{"formula": "SnCaSr₂Te₂Se₂", "sg": "No. 10", "case": "under +2.4% shear between [001] and [010]", "xc": "HSE06 hybrid DFT", "computed minimum vertical band gap [eV]": 2.320}
{"formula": "PtNb₂Ti", "sg": "No. 40", "xc": "mBEEF", "cell volume per atom [Å3/atom]": 16.4}
{"formula": "ScV2N", "sg": "Cmmm", "xc": "DFT (PBEsol)", "Poisson's ratio (Voigt–Reuss–Hill average)": 0.342, "speed of sound (longitudinal, polycrystalline) [km/s]": 6.711, "aggregate shear-wave velocity VS [km/s]": 3.289, "θD from elastic constants [K]": 470.2}
{"formula": "RbLi2ScSb2", "sg": "P-3m1", "xc": "SG4", "bulk elastic modulus [GPa]": 29}